Computed values

r2SCAN meta-GGA run on a-InGaZnO4 (cooling rate 270 K/ps), In atom (bonded to 6 O; 3.04 Å from the defect) at an O vacancy holding two H (charge 0; as two H on metals; the missing O was bonded to 1 In, 1 Ga and 2 Zn; nearest metals Ga at 1.9 Å, Zn at 2.1 Å, Zn at 3.1 Å, In at 3.3 Å and In at 3.4 Å) (remark: such values missed their lab check, which had only other elements; a learned potential made the glass; includes a lasting rearrangement of the glass) finished: ¹¹⁵In C_Q = 105 MHz, EFG tensor asymmetry = 0.80
r2SCAN meta-GGA run on amorphous indium gallium zinc oxide with an atomic ratio of In:Ga:Zn = 2:1:1, In atom (bonded to 6 O; 3.39 Å from the defect) at interstitial H (charge -1; as a hydroxyl; nearest metals In at 2.7 Å, In at 2.8 Å, In at 2.9 Å, Ga at 2.9 Å and Ga at 2.9 Å) (remark: such values missed their lab check, which had only other elements; a learned potential made the glass; metals trap two of the electrons, and in HSE06 such forms are almost never as stable as charge +1; includes a lasting rearrangement of the glass; the sign means little, as η is near 1) finished: ¹¹⁵In C_Q = -154 MHz, EFG tensor asymmetry = 0.99